CdGa2SiAs4 (I-42m, No. 121) by r2SCAN+rVV10 -> density 5.21 g/cm³, energy above competing phases 11 meV/atom, cohesive energy 3.36 eV/atom
ZnNiO3 (R-3, No. 148), temperature: 600, bands: hse06, carriers: electrons, doping: 21 by phonons at Γ and the response to a field (r2SCAN+U) -> static permittivity, as AMSET was given it 15.8, polar phonon's effective energy 44 meV
Hf3C2N (P-3m1, No. 164), spin-orbit: if heavy by the Boltzmann equation for a metal (r2SCAN, scaled by Ziman's formula, with PBEsol's spin-orbit correction) -> phonon-limited resistivity at 77 K by Ziman's formula in r2SCAN, with any correction for spin-orbit coupling 0.95 μΩ cm
Ba3GeO (Pm-3m), temperature: 300, bands: hse06 by Boltzmann transport with scattering in proportion to the density of states (r2SCAN's bands fitted to HSE06's, with spin-orbit coupling) -> Seebeck coefficient without doping at 300 K, with scattering in proportion to the density of states 54 μV/K
CsKPdC2 (P4_12_12, No. 92) by PBEsol -> net magnetic moment 0.00 μB per atom
K3AuO (Pm-3m, No. 221) by r2SCAN -> calculated band gap 0.71 eV
4H-AlN by HSE06 -> calculated least direct gap 5.57 eV [lab value: AlN (4H, P63mc): band gap 5.9 eV (film, 298 K, approximate value, epitaxial layer on 4H-SiC, reflectance spectra)]
VPS3 (C2/m) by r2SCAN+rVV10 -> volume 19.2 Å³ per atom
BeO (F-43m), temperature: 300, grain: 2 by Boltzmann equation in r2SCAN+rVV10 -> mean lattice thermal conductivity at 300 K by the Boltzmann equation in r2SCAN 470.51 W/(m K), lattice thermal conductivity in its worst direction at 300 K by the Boltzmann equation in r2SCAN 470.51 W/(m K), ratio of the best direction's lattice thermal conductivity to the worst's at 300 K by the Boltzmann equation in r2SCAN 1.00, mean width of the phonons, as a share of their frequency, at 300 K by the Boltzmann equation in r2SCAN 0.20 %, share of the lattice thermal conductivity that is tunnelling between modes at 300 K by the Boltzmann equation in r2SCAN 0.00 % [lab value: BeO (P63mc): thermal conductivity 250 W/(m K) (substrate)]
Ba4Os6O19 (I23, No. 197) by a learned potential, quasi-harmonic to first order, on a structure that the potential relaxed and DFT didn't -> mean linear thermal expansion at 300 K by a learned potential 6.7 10⁻⁶/K, mean linear thermal expansion from 300 to 1000 K by a learned potential 7.9 10⁻⁶/K, mean Grüneisen parameter at 300 K by a learned potential 1.10, thermal pressure coefficient at 300 K by a learned potential 2.51 MPa/K, thermal expansion along a at 300 K by a learned potential 6.7 10⁻⁶/K, thermal expansion along b at 300 K by a learned potential 6.7 10⁻⁶/K
LiCa2N8 (P4/mmm, No. 123) by r2SCAN -> formation energy -0.39 eV per atom
CdRh2S4 (Fd-3m, No. 227) by r2SCAN -> bulk modulus 110 GPa
MgHf3N4 (Pm-3m) by r2SCAN -> root-mean-square Fermi velocity 11.70 10⁵ m/s, plasma frequency along a 6.71 eV, plasma frequency along b 6.71 eV, plasma frequency along c 6.71 eV
Ba3Cr2MoO9 (P63/mmc) by r2SCAN+U -> largest atomic moment 2.30 μB, magnetisation 0.00 T, lead of parallel spins over the best other order -68 meV per magnetic atom
MgSb2Te4 (R-3m), temperature: 300, bands: hse06, carriers: electrons, doping: 19 by AMSET without the carriers' screening of phonons (r2SCAN's bands fitted to HSE06's, with spin-orbit coupling) -> Seebeck coefficient with 10¹⁹ electrons per cm³ at 300 K by AMSET -193 μV/K, peak power factor with electrons at 300 K by AMSET 31.5 μW/(cm K²), peak power factor with electrons at 300 K by AMSET along the best axis 37.2 μW/(cm K²), ratio of the best axis's peak power factor with electrons at 300 K by AMSET to the worst axis's at that doping 1.1, peak figure of merit with electrons at 300 K for an assumed lattice 0.30
La2Ti3O9 (C2/m, No. 12) by r2SCANh -> electronic permittivity 5.40, lowest optical vibration at Γ -75 cm⁻¹, highest vibration at Γ, with the longitudinal shift 910 cm⁻¹
ThMgAsN (R-3m, No. 166) by r2SCAN -> calculated band gap 0.42 eV
hexagonal GaN, temperature: 300 by r2SCAN -> lattice thermal conductivity along c at 300 K by the Boltzmann equation in r2SCAN 232.21 W/(m K) [lab value: thermal conductivity 2 W/(cm K) (single crystal, 1e+18 carriers per cm³, along c, 298 K, n-type, laser flash)]
Cs4Hg3Zn3Ge2Se12 (C2, No. 5) by r2SCAN -> lattice thermal conductivity in its best direction at 300 K by the Boltzmann equation in r2SCAN 0.31 W/(m K)
Sn8Si4TeSe5S10 (P1, No. 1) by r2SCAN+rVV10 -> formation energy -0.55 eV per atom
Mg2TiAlB8 (P6/mmm, No. 191) by PBEsol -> resistivity at 300 K of a square wire 8 nm wide 16.6 μΩ cm
TaReTe (F-43m, No. 216) by r2SCAN -> bulk modulus 190 GPa
Ta5As4 (I4/m, No. 87), (110)-oriented surface by r2SCAN+rVV10 -> surface energy 1.29 J/m²
La4O4TeSe (Cmmm) by r2SCAN+rVV10 -> bulk modulus 76 GPa